First-principles data

CuInI2 (I-42d), (301) surface by r2SCAN+rVV10 (remark: perhaps lowered by a distortion) -> surface energy per unit area 0.2 J/m2
(110) Ge2SiO6 surface (Ibam, #72) by r2SCAN -> surface energy per unit area 1.0 J/m2
BaSnSeS (P21/c), (100) surface by r2SCAN+rVV10 -> surface energy per unit area 0.4 J/m2
(001) Cu16Si7As2Se23 surface (P1, #1) by r2SCAN -> surface energy per unit area 0.3 J/m2